DFT results

ScNiBC (P4/nmm, no. 129), wavelength: 633, thickness: 10
functional: PBEsol, for the best-conducting or the mean polarisation
remark: above a zero of ε1 at 0.47 eV that is too damped to count
lowest plasmon energy ħω_p (highest-conductivity or averaged polarization): 11.90 eV

LiY3Te4 (I4/mmm, no. 139)
functional: r2SCAN+rVV10, for the best-conducting or the mean polarisation
lowest plasmon energy ħω_p (highest-conductivity or averaged polarization): 1.56 eV

Sc2CuGa3 (Pmm2)
functional: r2SCAN, for the best-conducting or the mean polarisation
remark: above a zero of ε1 at 2.66 eV that is too damped to count
lowest plasmon energy ħω_p (highest-conductivity or averaged polarization): 14.41 eV

NbNi3 (Pmmn, no. 59)
functional: r2SCAN, for the best-conducting or the mean polarisation
remark: above a zero of ε1 at 0.54 eV that is too damped to count
lowest plasmon energy ħω_p (highest-conductivity or averaged polarization): 10.00 eV

Fe13Ga3 (Pm-3m, no. 221)
functional: r2SCAN, for the best-conducting or the mean polarisation
remark: above a zero of ε1 at 5.72 eV that is too damped to count
lowest plasmon energy ħω_p (highest-conductivity or averaged polarization): 16.11 eV

ZrTaSb (Pnma, no. 62)
functional: r2SCAN, for the best-conducting or the mean polarisation
remark: above a zero of ε1 at 1.34 eV that is too damped to count
lowest plasmon energy ħω_p (highest-conductivity or averaged polarization): 18.50 eV

Sr2Au3As (Fmmm, no. 69)
functional: r2SCAN+rVV10, for the best-conducting or the mean polarisation
remark: above a zero of ε1 at 0.75 eV that is too damped to count
lowest plasmon energy ħω_p (highest-conductivity or averaged polarization): 9.48 eV

Na12LiTl6 (R-3, no. 148)
functional: r2SCAN+rVV10, for the best-conducting or the mean polarisation
lowest plasmon energy ħω_p (highest-conductivity or averaged polarization): 8.74 eV